Simulation summary

Crystal  Case  Theory  Remark  O 1s BE shift (initial state only) vs. mean O BE of the defect-free film [eV]  Initial-state contribution to the O 1s binding energy shift, referenced to the same atom with no defect present [eV]
non-crystalline In–Ga–Zn oxide with [In]:[Ga]:[Zn] = 5:1:6  O atom (bonded to 1 In and 3 Zn; 2.62 Å from the defect) at interstitial H (charge -1; as a hydroxyl; nearest metals Zn at 2.4 Å, Zn at 2.5 Å, In at 2.6 Å, In at 2.6 Å and In at 3.1 Å)  DFT (r2SCAN)  not checked against measurements; a learned potential made the glass; it may ionize in a larger cell; metals trap two of the electrons, and in HSE06 such forms are almost never as stable as charge +1; includes a lasting rearrangement of the glass; without the cell's charged background, about 0.2 eV higher per unit of positive charge; with the core hole its sign may differ  -0.26  -0.07
low-density a-InGaZnO4 model with ρ = 5.24 g·cm⁻³  O atom (bonded to 2 In and 1 Ga; to 3 In and 1 Ga without the defect; 3.14 Å from the defect) at an O vacancy holding one H (charge -1; as H on metal; the missing O was bonded to 1 In, 2 Ga and 1 Zn; nearest metals Zn at 1.6 Å, In at 2.0 Å, Ga at 2.3 Å, In at 3.2 Å and Ga at 3.4 Å)  DFT (r2SCAN)  not checked against measurements; a learned potential made the glass; it may ionize in a larger cell; metals trap two of the electrons, and in HSE06 such forms are almost never as stable as charge +1; without the cell's charged background, about 0.2 eV higher per unit of positive charge; with the core hole its sign may differ  0.14  0.04
amorphous indium zinc oxide with an atomic In:Zn ratio of 1:3  O atom (bonded to 5 Zn; 2.83 Å from the defect) at an O vacancy holding one H (charge -1; as H on metal; the missing O was bonded to 1 In and 3 Zn; nearest metals Zn at 1.9 Å, Zn at 2.0 Å, Zn at 2.1 Å, In at 2.1 Å and Zn at 3.0 Å)  DFT (r2SCAN)  not checked against measurements; a learned potential made the glass; it may ionize in a larger cell; metals trap two of the electrons, and in HSE06 such forms are almost never as stable as charge +1; without the cell's charged background, about 0.2 eV higher per unit of positive charge; with the core hole its sign may differ  0.06  -0.05
non-crystalline In–Ga–Zn oxide with [In]:[Ga]:[Zn] = 2:1:3  O atom (bonded to 1 In, 1 Ga and 1 Zn; 2.54 Å from the defect) at an O vacancy (charge 0; the missing O was bonded to 1 In, 1 Ga and 2 Zn; nearest metals Ga at 1.7 Å, In at 1.9 Å, Zn at 2.0 Å, Zn at 2.6 Å and Ga at 2.8 Å)  DFT (r2SCAN)  not checked against measurements; a learned potential made the glass; it may ionize in a larger cell; with the core hole its sign may differ  -0.63  0.05